Calculated properties

HSE06 hybrid DFT run on Ni₅Ta (100) surface (Cmmm), 3.6 Å film finished: density of states within about 0.2 eV of the Fermi level = 0.556 states/eV per atom